Q: What does r²SCAN+U shifted to the HSE06 gap give for LiMnF4·H2O in Pnma, no. 62?
A: The long-wavelength limit of the optical refractive index n∞ is 1.54, the ion-clamped dielectric constant is 2.36, the index of refraction at 589 nm is 1.57, the long-wavelength birefringence is 0.040, the Δn(589 nm) is 0.027 and the Abbe number (νd) is 23.

Q: What does r²SCAN+rVV10 shifted to the HSE06 gap give for Ta3TeIBr6 in P3m1?
A: The long-wavelength limit of the optical refractive index n∞ is 2.63, the ion-clamped dielectric constant is 6.93, the index of refraction at 589 nm is 2.61, the long-wavelength birefringence is 0.231, the Δn(589 nm) is 0.577 and the energy at which direct absorption first reaches 1 per micrometre is 1.46 eV.

Task: estimate the r²SCAN shifted to the HSE06 gap result for Ba3In2PuO9 in P-3m1, no. 164.
Answer: long-wavelength limit of the optical refractive index n∞ 2.10, ion-clamped dielectric constant 4.42, index of refraction at 589 nm 2.19, long-wavelength birefringence 0.012, Δn(589 nm) 0.012 and energy at which direct absorption first reaches 1 per micrometre 2.50 eV

Q: What does r²SCAN+rVV10 shifted to the HSE06 gap give for Rb2CuMnSe4 in Fddd, no. 70?
A: The long-wavelength limit of the optical refractive index n∞ is 3.66, the ion-clamped dielectric constant is 13.4, the index of refraction at 589 nm is 2.40, the long-wavelength birefringence is 1.403, the Δn(589 nm) is 0.807 and the energy at which direct absorption first reaches 1 per micrometre is 0.41 eV.

Q: What does r²SCAN+rVV10 shifted to the HSE06 gap give for SrNi(CN)4·5H2O in C2/m, no. 12?
A: The long-wavelength limit of the optical refractive index n∞ is 1.64, the ion-clamped dielectric constant is 2.70, the index of refraction at 589 nm is 1.67, the long-wavelength birefringence is 0.167, the Δn(589 nm) is 0.160 and the Abbe number (νd) is 28.

Task: estimate the r²SCAN+rVV10 shifted to the HSE06 gap result for C16H15N5O in P-1.
Answer: long-wavelength limit of the optical refractive index n∞ 1.79, ion-clamped dielectric constant 3.19, index of refraction at 589 nm 1.83, long-wavelength birefringence 0.355, Δn(589 nm) 0.403 and Abbe number (νd) 22

Q: What does r²SCAN shifted to the HSE06 gap+SOC give for double perovskite Sr2MgUO6?
A: The long-wavelength limit of the optical refractive index n∞ is 1.94, the ion-clamped dielectric constant is 3.75, the index of refraction at 589 nm is 1.97, the long-wavelength birefringence is 0.013, the Δn(589 nm) is 0.014 and the Abbe number (νd) is 34.

Q: What does r²SCAN+U shifted to the HSE06 gap give for KMnF6 in P-1?
A: The long-wavelength limit of the optical refractive index n∞ is 1.93, the ion-clamped dielectric constant is 3.74, the index of refraction at 589 nm is 2.70, the long-wavelength birefringence is 0.274, the Δn(589 nm) is 0.890 and the energy at which direct absorption first reaches 1 per micrometre is 1.94 eV.

Task: estimate the r²SCAN shifted to the HSE06 gap result for Y2(SO4)3 in C2/c.
Answer: long-wavelength limit of the optical refractive index n∞ 1.65, ion-clamped dielectric constant 2.71, index of refraction at 589 nm 1.66, long-wavelength birefringence 0.028, Δn(589 nm) 0.030 and Abbe number (νd) 71

Q: What does r²SCAN shifted to the HSE06 gap give for Na2LiRhCl6 in R3, no. 146?
A: The long-wavelength limit of the optical refractive index n∞ is 1.77, the ion-clamped dielectric constant is 3.14, the index of refraction at 589 nm is 1.82, the long-wavelength birefringence is 0.020, the Δn(589 nm) is 0.026 and the Abbe number (νd) is 22.

Task: estimate the r²SCAN+U shifted to the HSE06 gap result for LiSrTiF6 in Cc, no. 9.
Answer: long-wavelength limit of the optical refractive index n∞ 1.46, ion-clamped dielectric constant 2.12, index of refraction at 589 nm 1.47, long-wavelength birefringence 0.006, Δn(589 nm) 0.006 and Abbe number (νd) 79

Q: What does r²SCAN shifted to the HSE06 gap give for BaNb2O6 (barium metaniobate) in C2/m, no. 12?
A: The long-wavelength limit of the optical refractive index n∞ is 1.98, the ion-clamped dielectric constant is 3.92, the index of refraction at 589 nm is 2.02, the long-wavelength birefringence is 0.128, the Δn(589 nm) is 0.136 and the Abbe number (νd) is 33.